{"formula": "a-HfO2 terminated by OH at an areal density of 6.7 nm⁻²", "case": "band of the Hf-Cl stretch of Cl bonded to Hf (the lower in wavenumber of 2 such; one mode per cell) at the reacting site after the step O-HfCl3* + H2O → O-HfCl2(OH)* + HCl (earlier: HfCl4 binds at O-H and loses Cl as HCl), 1.2 nm² cell", "xc": "GGA-PBEsol", "remark": "not checked against measurements; one small patch, and a learned potential made the glass; the product may have lower forms; less sure, as it couples to atoms that were held; rough, from few k-points", "I_IR per cell (in-plane, x + y) [km/mol]": 120}
{"formula": "a Ga vacancy with added 2 H near the interface of Al2O3 on GaN(0001)", "case": "0.8 Å into the GaN from interface 1, the Ga face, (0001), of GaN against Al2O3", "xc": "HSE", "remark": "one site in one model", "total spin magnetic moment (q = +2) [Bohr magnetons]": 1, "largest local magnetic moment by Hirshfeld analysis, on N, charge state +2 [Bohr magnetons]": 0.45}
{"formula": "SiMe3(NMe2) adsorbed on GaAs(110), with one OH on each top Ga and one H on each top As", "case": "coverage 0.74 per nm², intact", "xc": "r²SCAN+rVV10", "remark": "not checked against measurements; the surface is metastable, as it has a lower form; at best metastable, as a reacted form is lower in r2SCAN+rVV10", "E_ad (negative values indicate attraction to the surface) [eV]": -0.75}
{"formula": "amorphous gallium-zinc oxide (1:2 Ga:Zn)", "case": "O atom (neighbours Ga at 1.93 Å (which has 4 O), Ga at 1.97 Å (4 O), Zn at 2.05 Å (4 O), Ga at 2.08 Å (4 O); 2.69 Å from the defect) at an O vacancy (charge +2; the missing O was bonded to 2 Ga and 2 Zn; nearest metals Ga at 2.1 Å, Zn at 2.4 Å, Zn at 2.8 Å, Ga at 3.0 Å and Zn at 3.4 Å)", "xc": "r²SCAN with a full core hole", "remark": "such values missed their lab check; a learned potential made the glass; includes a lasting rearrangement of the glass", "O K-edge NEXAFS onset shift referenced to the same atom without the defect [eV]": -0.14, "ΔE_centroid (O K-edge XAS, relative to the same atom without the defect) [eV]": -0.27}